DFT results

r²SCAN with semicore states gives an In atom (bonded to 5 O at 2.08 to 2.21 Å) in a-InGaO (In:Ga = 2:1) (defect-free, quenched sample 1) (remark: such values missed their lab check, which had only other elements; a learned potential made the glass) a ¹¹⁵In nuclear quadrupole coupling constant (C_Q) of 255 MHz.
RPBE//rev-vdW-DF2 gives EtCp adsorbed on Mo(110) (remark: the same calculation in rev-vdW-DF2 missed its lab check) a formation energy (reference species: CH4(g), H2(g)) of 6.90 eV.
HSE06-D3(BJ)//r²SCAN+rVV10 gives the reaction Be (adatom) + Ga (top layer) → Be (top layer) + Ga (adatom) (an adatom's exchange into the top layer) on GaN(11-20) clean surface (1.14 nm² cell) (remark: not checked against measurements) an energy change of the reaction of -1.87 eV.
DD-PBE0 on HSE06 geometries predicts that In on Si's site next to interstitial O in diamond cubic Si (space group Fd-3m) (charge 0, spin 1/2, about Cs symmetry, nucleus: Si with 4 Si at 2.35 to 2.36 Å, 5.82 Å from the atom with the most spin) has a Voronoi atomic spin population ρ of 0.045 electrons.
ωB97M-V//ωB97X-D3(BJ) predicts that the Pd⁻ + I dissociation channel of gas-phase PdI⁻ (remark: not checked against measurements; includes a large, rough spin-orbit shift) has a dissociation energy D_0 of 3.87 eV.
r²SCAN predicts that a free-standing 1.89 nm thick (111) film of cubic scandium trialuminide (space group Pm-3m, no. 221) (8 atomic layers, with 3.5 N atoms/nm² adsorbed in an ordered layer on the top face) has a density of states at the Fermi energy per conductor atom of 0.318 states/(eV atom).
ωB97X-D3(BJ) gives gaseous aniline a bond length r(N-H) of 1.008 Å, a bond length r(N-C) of 1.399 Å, a shortest C–C bond length of 1.394 Å, a d_max(C–C bond) of 1.404 Å and a bond length r(C-H) of 1.095 Å.
TASK gives monoclinic Al8Mo3 (space group C2/m, no. 12) (remark: not checked against measurements; it has a gap in HSE06, so may be no metal) a G/A (ballistic) across (111) of 0.0128 ×10¹⁵ S/m² and a mean ballistic G/A, averaged over all planes of 0.0144 ×10¹⁵ S/m².
r²SCAN+rVV10//rev-vdW-DF2 predicts that Ti(cyclo[CCHCHCHCH])(N(CH3)2)3 adsorbed on Si-terminated C54-TiSi2(111) (remark: the same calculation in rev-vdW-DF2 missed its lab check; the surface itself rearranges) has an E_form using solid Ti and CH4, NH3 and H2 gases as references of 9.65 eV.
transition-state theory on ωB97M-V//r²SCAN+rVV10 predicts that the reaction O-H* + Ru(EtCp)2 → O-Ru(EtCp)* + EtCpH (Ru(EtCp)2 = bis(ethylcyclopentadienyl)ruthenium) at a full inhibitor layer of butylphosphonic acid (bound by BuPO3H2 + OH* → PC4H10O3* + H2O; 5.4 per nm²), less one molecule per cell, on a-Al2O3 (7.2 OH/nm²) (1.11 nm² cell, gas at 10 Pa) (remark: not checked against measurements; a structure isn't fully relaxed; from a constrained structure, not a true saddle; one patch of a glass that a learned potential made; the reference layer relaxed to a lower form; the slab has a lower form; with estimated vibrations) has a log10 of the first-order rate constant for reaction of the adsorbed species, in s⁻¹, at 250 °C of -45.7.
r²SCAN+rVV10 predicts that Y- and Nb-codoped o-ZrO2 (Pca2₁), Y at 6.25% and Nb at 6.25% of the cation sublattice ((001) film at -2% biaxial strain, one quasi-random Zr28Y2Nb2O64 cell) has an effective coordination number of O of 3.4 and an average first-shell bond length of O of 2.125 Å.
LAK ΔSCF on r²SCAN geometries gives an O atom (neighbours Zn at 1.88 Å (which has 3 O), Zn at 1.95 Å (4 O), Zn at 1.99 Å (4 O), Zn at 2.00 Å (4 O); 3.8 Å from the defect) at an O vacancy holding one H (charge -1; as H on metal; the missing O was bonded to 3 In and 1 Zn; nearest metals In at 1.7 Å, Zn at 2.0 Å, Zn at 2.2 Å, Zn at 2.7 Å and Zn at 3.0 Å) in a-InZnO (In:Zn = 1:3) (remark: not checked against measurements; a learned potential made the glass; it may ionize in a larger cell; metals trap two of the electrons, and in HSE06 such forms are almost never as stable as charge +1; without the cell's charged background, about 0.2 eV higher per unit of positive charge) an EB(O 1s) − ⟨EB(O 1s, defect-free film)⟩ of 0.74 eV.
LAK on r²SCAN geometries predicts that an O atom (bonded to 3 In and 2 Zn; 2.66 Å from the defect) at interstitial H (charge -1; as H on metal; nearest metals In at 1.8 Å, In at 2.5 Å, In at 2.9 Å, In at 3.2 Å and Zn at 3.3 Å) in amorphous In-Ga-Zn oxide (In:Ga:Zn = 2:1:3) (remark: such values missed their lab check; a learned potential made the glass; usually not the lowest form at this charge) has a ¹⁷O quadrupole coupling C_Q (eQV_zz/h) of 1.34 MHz.
r²SCAN-D4//ωB97X-D3(BJ) predicts that gaseous CrI2 (name: chromium diiodide) (remark: not checked against measurements; an electronic state is unsure; probably a little low, as the bonds to iodine come out too short) has an anion vertical detachment energy of 2.90 eV.
r²SCAN+rVV10 gives WCl5 adsorbed on methylated amorphous SiO2 as a model for SiOCH, with 2.8 Si–CH3 nm⁻² and 1.4 OH nm⁻² (1.45 nm² cell) (remark: one patch of a glass that a learned potential made; the slab may have a lower form) a d(W_ads–O_surf), shortest of 2.22 Å, a d(Cl_ads–H_surf), shortest of 2.54 Å and a q_Bader of the adsorbed molecule of -0.07 e.
CCSD(T)//ωB97X-D3(BJ) gives the gas-phase dissociative electron attachment e⁻ + SnH(NH2)3 → SnH(NH2)2⁻ + NH2 (remark: not checked against measurements) a thermochemical onset at 0 K of 1.30 eV.
ωB97X-D3(BJ) gives gaseous SnH3⁺ (singlet, cation of: tin trihydride) a zero-point vibrational energy of 0.518 eV.
binary-encounter-Bethe (BEB) theory on Hartree-Fock orbitals with an ωB97M-V threshold predicts that gaseous HfH(NMe2) (name: (dimethylamido)hydridohafnium) (remark: not checked against measurements; Hartree-Fock's electronic state may differ from DFT's; the spin-orbit correction may lower a closed shell slightly too much) has a maximum of the total ionization cross section σ_ion(E) for electron collisions of 13.8 Å² and an electron energy at the ionization cross section maximum of 64 eV.
PBE0-D3(BJ)//ωB97X-D3(BJ) gives the dissociative attachment process e + ZrCl2I → I + ZrCl2⁻ in the gas phase (remark: not checked against measurements; includes a large, rough spin-orbit shift) a thermochemical onset at 0 K of 2.50 eV.
r²SCAN+rVV10 predicts that one Zr atom on free-standing graphene with a V1 defect (single C vacancy) (where it lands) has a Bader effective charge of Zr, positive for electron loss of 1.72 e, a μ_Zr (Hirshfeld) of 0.00 μB, a total magnetisation of 0 μB and a r_min(Zr–C) of 2.05 Å.
one-shot HSE06 on r²SCAN+rVV10 orbitals and geometries predicts that a freestanding Hf0.5Zr0.5O2 membrane with (101) faces and 8 cation layers, derived from the polar oIII polymorph (Pca2_1) (polar axis c, Hf and Zr in alternate planes, with 4 H2O taken up on each face and 1 × (H⁺ taken off on the positive face and H⁺ added on the negative face) per 37 Å² cell) (remark: not checked against measurements) has an E_surf (mean of both faces, relative to the crystal and free H2O at 0 K) of -0.28 J m-2, an E_rel w.r.t. monoclinic P21/c bulk and H2O(g) at 0 K of -14.9 meV per cation, a polymorph energy of the bulk from which the slab was cut, measured from the monoclinic (P21/c) bulk of 66.1 meV per cation and a ΔE_ads per cell for H2O on the clean film (negative for exothermic adsorption) of -9.581 eV.
r²SCAN gives an In atom (bonded to 6 O; 3.26 Å from the defect) at interstitial H (charge +1; as a hydroxyl; nearest metals Ga at 2.3 Å, Ga at 2.4 Å, Ga at 2.5 Å, In at 3.1 Å and In at 3.2 Å) in a-InGaO (In:Ga = 1:5) (remark: not checked against measurements; a learned potential made the glass; without the cell's charged background, about 0.2 eV higher per unit of positive charge; with the core hole its sign may differ) an initial-state In 1s core-level binding energy shift relative to the In average in the defect-free film of -0.06 eV and a defect-induced initial-state shift in the In 1s binding energy of the same atom of 0.25 eV.
r²SCAN+rVV10 gives a freestanding HfO2 membrane with (001) faces and 6 cation layers, derived from the polar oIII polymorph (Pca2_1) (polar axis c, with 1 × (O replaced by 2 F) on each face per 26 Å² cell, faces named by its polarization as cut) (remark: not checked against measurements; the film left that phase as it relaxed, and what it became depends on the search) a mean d(M–F_2c) at the P⁻ surface of 2.11 Å, an avg. F Bader charge (bound to 2 cations, negative polar face) of -0.75 e, a mean d(M–O_2c) at the P⁻ surface of 1.95 Å, an avg. O Bader charge (bound to 2 cations, negative polar face) of -1.18 e, a mean d(M–O_3c) at the P⁻ surface of 2.09 Å and an avg. O Bader charge (bound to 3 cations, negative polar face) of -1.31 e.
B2GP-PLYP-D3(BJ)//ωB97X-D3(BJ) gives the gas-phase ion-pair formation e⁻ + Fe(CO)4(SMe2) → Fe(CO)4⁻ + Me2S⁺ + e⁻ (remark: not checked against measurements; the double hybrid and the other functionals disagree; spin-contaminated) a thermochemical onset at 0 K of 9.27 eV.